Simulation summary

crystal & symmetry & system & theory & remark & substitution energy [eV] \\
\hline
SnAuPd2Sb & #156 & Pb_Sn, 1 out of 6 & DFT-HSE06 & - & 0.5 \\
ZnNiIrBa & #160 & Mg_Zn, 1 out of 8 & DFT-r2SCAN & - & 0.7 \\
kesterite SnCu2BeSe4 & - & Ga_Sn, 1 out of 4 & DFT-HSE06 & doubtful: it includes the strain energy of another functional's geometry & -0.1 \\
perovskite NiLiH3 & - & F_H, 1 out of 24 & PET-MAD-S 1.6 (machine-learned potential) & - & -2.5 \\
Al3CuAg3 & #107 & Li_Ag (next to 4 Ag, 5 Al and 4 Cu), 1 out of 15 & DFT-HSE06 & - & -0.5 \\
MnPd9Au2 & P4/mmm & Cu substituting for Au, 1 in 4 & DFT-r2SCAN & - & 0.1 \\
AgRh2Se4 & #141 & Te_Se, 1 out of 16 & PET-OMat-S (machine-learned potential) & - & 0.1 \\
Ga4PdPt3Y2 & #21 & Ge_Ga (site 2 of 3), 1 out of 12 & DFT (LDA) & doubtful: it includes the strain energy of another functional's geometry & 0.2 \\